When F3Fe in R32 is calculated with r²SCAN+U, the lattice mismatch strain on Ni(111) (best symmetry-preserving match) is 0.3 %, the minimal coincident interface area (MCIA) with Ni(111) at 2% tolerance is 21 Å² and the lattice mismatch strain with Ni(111) at the best simple match is 0.3 %.